* LiPd2 (R-3m): rev-vdW-DF2 energy of formation -0.3 eV per atom
* In5Ta5O4(CN2)F20 (P2), no spin: HSE06 energy of formation -2.6 eV per atom